DFT results

CaGa4(101) surface (space group I4/mmm), half a layer of Ca termination above Ga by r2SCAN -> surface energy 0.73 J/m2
NaCl-type tin arsenide, As–Sn exchange defect, charge: 0 by r2SCAN -> site-exchange energy for two neighboring atoms 1.09 eV
Dy2O3 (space group P-3m1), Dy vacancy by r2SCAN with HSE06 band edges (remark: further charges may be stable; 4f levels left out) -> trap level Et − Ev (+2/+1) 0.91 eV, trap depth Ec − Et (+2/+1) 4.83 eV, trap level Et − Ev (+1/-1) 1.14 eV, trap depth Ec − Et (+1/-1) 4.61 eV, trap level Et − Ev (-1/-3) 1.39 eV, trap depth Ec − Et (-1/-3) 4.36 eV
BN, Fe migration by the interstitial mechanism, hexagonal, charge +1, unpaired electrons: 3 by HSE06 (remark: this method missed its lab check) -> migration energy barrier Em within the (0 0 1) plane 0.46 eV
Gd2Ti0.25Sn1.75O7 (space group Fd-3m), random alloy by r2SCAN -> ΔE_mix 2.2 meV per atom, regular-solution coefficient of the mixing energy 0.112 eV per shared site, total spin moment per atom 0.00 μB per atom, D_calc 7.54 g/cm3, unit-cell volume increase over the Vegard value 0.0 %
PbFCl-type strontium chlorofluoride, lanthanum substituting for strontium (La_Sr), in the growth that favours it most by r2SCAN with HSE06 band edges -> midgap formation energy -1.96 eV
lithium calcium germanate (Li2CaGeO4) (space group I-42m), (001) slab, half a layer of Li termination above 2 O by r2SCAN -> depth of empty surface states below the conduction band minimum 0.66 eV, azimuthally averaged tensile surface stress 1.1 N/m
hexagonal barium monoaluminate (space group P6_3), titanium substituting for aluminum (Ti_Al), site 6c at 0.15 0.33 0.7 by HSE06 -> trap level Et − Ev (+1/0) 4.73 eV, trap depth Ec − Et (+1/0) 1.07 eV
B2 iron rhodium (space group Pm-3m), dilute Cu impurity by r2SCAN (remark: it replaces Fe; with a chemical potential of -0.46 eV for the replaced atom) -> solution enthalpy referenced to the pure solute element -0.47 eV
Cu6SnWSe8(110) surface (space group F-43m), half a layer of Cu4Se4 termination above Cu2SnWSe4 by r2SCAN -> surface energy 0.29 J/m2
scandium aluminate perovskite, scandium-on-aluminum antisite defect (Sc_Al) by r2SCAN with HSE06 band edges -> trap level Et − Ev (0/-1) 5.90 eV, trap depth Ec − Et (0/-1) 0.67 eV, trap level Et − Ev (-1/-2) 6.25 eV, trap depth Ec − Et (-1/-2) 0.33 eV
LaAu (space group Pnma), (210) surface, ending in Au over La by r2SCAN -> azimuthally averaged tensile surface stress 0.9 N/m
brannerite-type MnV2O6 (space group C2/m), (001) surface, ending in O over V by r2SCAN+U -> surface energy 0.68 J/m2
2H-molybdenum ditelluride, promethium substituting for molybdenum (Pm_Mo) by r2SCAN+rVV10 with HSE06 band edges (remark: further charges may be stable; 4f levels left out) -> trap level Et − Ev (0/-1) 0.45 eV, trap depth Ec − Et (0/-1) 0.74 eV
zircon-type ScVO4 (space group I41/amd), V vacancy by r2SCAN with HSE06 band edges (remark: further charges may be stable) -> N_unpaired (q = +3) 2, N_unpaired (q = +2) 1, N_unpaired (q = +1) 0.00, N_unpaired (q = -1) 0.00, N_unpaired (q = -2) 1, N_unpaired (q = -3) 0.00
InGa7N8 (space group Cm), neutral Ga vacancy, site 2a at 0.5 0 0.01, Ga-rich by r2SCAN -> ΔEf 7.31 eV